Computed values

compound; space group; case; theory; V/N [Å³ per atom]
iron silver oxide FeAgO4; I-4, tetragonal; +0.8% biaxial strain in the (100) plane; DFT-PBEsol; 14.5
barium cobalt zinc nitride Ba2CoZnN; P4/mmm, tetragonal; -; rev-vdW-DF2; 23.3
Ba2SrCaP2O; Cmcm; -; AM05; 26.6
HfSnS2Te2; Imma; -; PET-MAD-S 1.6 (machine-learned potential); 27.6